First-principles data

formula	space group	method	remark	E_f [eV atom⁻¹]
orthorhombic Au2RbAs	Cmcm	PET-MAD-S 1.6+D3(BJ) (machine-learned potential)	-	-0.37
4Hc-TaSe2	-	HSE06+D3(BJ)	doubtful: it includes the strain energy of another functional's geometry	-0.91
monoclinic C5H8O3	C2/c	r2SCAN+D4	doubtful: it includes the strain energy of another functional's geometry	-0.51
tetragonal BiZnSrF	P4/nmm	r²SCAN	-	-1.85